wurtzite GaN (P63mc), Li on Ga's site next to Si on Ga's site, charge -1, atom: Li with 4 N at 2.01 to 2.13 Å, part of the defect
functional: r2SCAN ΔSCF
remark: such values missed their lab check, which had only other elements
Li 1s XPS chemical shift vs. Li on the Ga site (q = -2): 0.62 eV
initial-state term of ΔE_B(Li 1s) (reference: Li on the Ga site, defect charge -2): 0.59 eV
final-state component of the Li 1s CLS (vs. Li_Ga with q = -2): 0.03 eV

beta-Ga2O3 (C2/m), Li on Ga's site next to N on O's site, charge +3, on the O site with 3 Ga at 1.84 to 1.94 Å and the Ga site with 4 O at 1.84 to 1.87 Å, atom: Li with 4 O at 1.73 to 1.96 Å, 2 Ga at 2.35 to 2.57 Å and 1 N at 2.36 Å, part of the defect
functional: HSE06 ΔSCF on r2SCAN geometries
remark: such values missed their lab check, which had only other elements
Li 1s XPS chemical shift vs. Li on the Ga site (q = -2): 2.50 eV